α-NiMoO4 (C2/m), (110) surface, ending in half a plane of O over Mo by r²SCAN+U => tensile surface stress averaged over directions 1.1 N/m
(0001)-oriented K₆Na₃AlSb₄ surface (P6₃/mmc, #194), terminated by half a plane of Sb over 3 K by r²SCAN+rVV10 => tensile surface stress averaged over directions 0.1 N/m